First-principles data

- GePb3Te4 (I-43m): r2SCAN+rVV10 density ρ 7.46 g/cm³, signed distance to the hull of all other phases (positive above) 38 meV/atom, energy of cohesion 3.25 eV atom⁻¹
- HfSnO4 (P-421m): DFT-r2SCAN density ρ 8.09 g/cm³, signed distance to the hull of all other phases (positive above) 50 meV/atom, energy of cohesion 6.28 eV atom⁻¹
- PaPtSe (P4/nmm): r2SCAN+rVV10 density ρ 13.05 g/cm³, signed distance to the hull of all other phases (positive above) 36 meV/atom, energy of cohesion 6.57 eV atom⁻¹, density of states at the Fermi level 0.60 per eV per atom
- Cs3RbS3Te3 (P1): r2SCAN+rVV10 density ρ 4.31 g/cm³, signed distance to the hull of all other phases (positive above) 19 meV/atom, energy of cohesion 2.97 eV atom⁻¹